At the HSE06 hybrid DFT level, the (010) Ba$_{2}$SiO$_{2}$S$_{2}$ surface (P2$_{1}$/m, monoclinic) (film 12.1 angstroms in thickness) shows a mean distance to the nearest neighbour of 2.040 Å, a distance between the film's outermost nuclei of 10.81 Å and a shortest distance between two atoms of 1.615 Å.